We ran binary-encounter-Bethe (BEB) theory on Hartree-Fock orbitals with an ωB97M-V threshold on gaseous FeI(CO)3 (name: tricarbonyliodoiron) (remark: not checked against measurements; Hartree-Fock's electronic state may differ from DFT's; a ground state's spin is unsure) and found that its Maxwellian EII rate coefficient at kT_e = 2 eV is 7.1e-16 m³/s, its Maxwellian EII rate coefficient at kT_e = 3 eV is 4.5e-15 m³/s, its Maxwellian EII rate coefficient at kT_e = 5 eV is 2.4e-14 m³/s and its Maxwellian EII rate coefficient at kT_e = 10 eV is 1.1e-13 m³/s.
We ran ωB97M-V//r2SCAN+rVV10 on the reaction Ga(CH3)* + F* + CH4(g) → Ga(CH3)2* + HF(g) at a top Ga atom (originally bonded to 5 F) on amorphous-phase GaF3 (1.39 nm² surface cell) (remark: not checked against measurements; a state may be metastable; one site of one small amorphous model) and found that its reaction energy of ligand uptake is 1.94 eV.
When carbon at an interstitial site (C_i) in wurtzite AlN (charge +2, atom: N with 1 C at 1.19 Å and 3 Al at 2.09 Å, 1.2 Å from the defect) is calculated with r2SCAN ΔSCF (remark: such values missed their lab check), the N 1s core-level binding energy shift from the defect-free crystal is 4.59 eV, the initial-state component of the nitrogen 1s XPS chemical shift, referenced to the defect-free host is 4.54 eV and the ΔE_B(N 1s) due to final-state effects (vs. the pristine host) is 0.05 eV.
When Al(N(CH3)2)2(acac) adsorbed on Al-terminated θ-CuAl2(001) (acac: acetylacetonate) is calculated with rev-vdW-DF2, the d_min(Al_ads-Al_surf) is 3.14 Å, the minimum adsorbate–surface C–Al distance is 2.12 Å, the minimum adsorbate–surface O–Al distance is 1.86 Å, the minimum adsorbate–surface N–Al distance is 2.06 Å, the longest intra-adsorbate C-C bond length is 1.53 Å and the longest Al-O bond length in the adsorbate is 1.81 Å.
When the reaction CoCp(CO)2 → Co(C5H5)(CO)* + CO* (CoCp(CO)2 = dicarbonyl(cyclopentadienyl)cobalt) at a full inhibitor layer of (dimethylamino)trimethylsilane (bound by SiMe3(NMe2) → SiC5H14N* + ½ H2; 1.9 per nm²), less one molecule per cell, on clean (0001) facet of Ru (1.57 nm² surface unit cell, gas-phase pressure of 10 Pa) is calculated with transition-state theory on rev-vdW-DF2//r2SCAN+rVV10 (remark: not checked against measurements; with estimated vibrations), the lg of the reactive collision probability at the surface at 250 °C is 0.0.
When nitrogen substituting for oxygen (NO) in ZrHfO4 in Pc (chemically ordered alloy, most stable configuration at every charge state) is calculated with HSE06 (remark: not checked against measurements), the ΔV_rel (q = +1, E_F = E_V) is 4.9 Å3, the relaxation volume for q = +1, E_F at the CBM is 6.6 Å3, the ∂E^f/∂ε_biax, (001) plane, tensile ε > 0, q = +1, E_F = VBM is -53 meV/% and the formation energy change per unit tensile strain under [100] uniaxial stress, q = +1, E_F at the valence band maximum is 17 meV/%.
We ran r2SCAN on wurtzite GaN with Mg on 8.33% of the cation sites and Ge on 8.33% of the cation sites (stress-free, one quasi-random Ga40Mg4Ge4N48 cell) (remark: not checked against measurements) and found that its open-circuit LA velocity along c, v_L^D is 8.04 km s⁻¹.
When the 90° Shockley partial in ZnS in F-43m (Burgers vector 1/6⟨112⟩, line along ⟨110⟩, glide plane (111), core structure: glide set, unreconstructed, dipole array with cores 18 Å apart) is calculated with r2SCAN (remark: not checked against measurements), the minimum bond angle at the Zn core is 90 degrees, the θ_max at the Zn core is 121 degrees, the (ΔV/V_bulk)_min of the atomic Voronoi cells at the Zn core is -3.8 % and the max[(V_Voronoi − V_bulk)/V_bulk] over atoms at the Zn core is 13.2 %.
When nickel substituting for indium (NiIn) in AlIn3As4 in P-43m (alloy with an ordered atomic arrangement) is calculated with DD-RSH-CAM (remark: a further charge may be stable; this method missed its lab check), the most positive stable charge is 0.00 e and the lowest stable charge state is -1 e.
When W(CH3)(ads) + H(ads) → W(ads) + CH4(ads) on Si-terminated tetragonal WSi2(112) is calculated with rev-vdW-DF2 (remark: this method puts whole depositions too far uphill), the reaction energy at infinite separation of the adsorbed species is 0.89 eV.
We ran RPBE//rev-vdW-DF2 on the reaction Co(acac)3* → Co(CH3C(O)CHC(CH2)O)(acac)2* + H* on Co/Si-terminated CoSi(100) (acac: acetylacetonate) and found that its E_TS relative to the gas-phase reactant is 1.80 eV.
We ran r2SCAN+rVV10 + harmonic transition-state theory on rescaled r2SCAN geometries and vibrations on O_i migration in AlTiN2 in I4_1/amd (at rest O takes a site of N and pushes that atom out, in the fastest direction, within the (001) plane, under 1 bar of O2, as if the solution stayed dilute and no compound formed) (remark: not checked against measurements) and found that its log10 P (permeability in atoms/m/s, T = 100 °C) is -21.4, its log10 P (permeability in atoms/m/s, T = 400 °C) is -4.2 and its log10 P (permeability in atoms/m/s, T = 800 °C) is 3.9.